Simulation summary

ordered Cd₀.₂₅Zn₀.₇₅S (No. 25) by DFT-r2SCAN -> density 4.341 g/cc, mean NN distance 2.360 angstrom, length of lattice vector a 3.877 angstrom, b 7.805 angstrom, c-axis length 5.521 angstrom, average distance from the S site to its 4 nearest neighbors 2.388 angstrom